First-principles data

Formula & Space group & Theory & Remark & Density of states within about 0.2 eV of the Fermi level [states/eV per atom] \\
\hline
IrNiPb$_{4}$ & P4/mmm & OFR2 & - & 0.452 \\
VTaAl$_{6}$ & P4/mmm & MS2 & doubtful: the average over energy may be far from the value at the Fermi level itself, and can even change the other way & 0.155 \\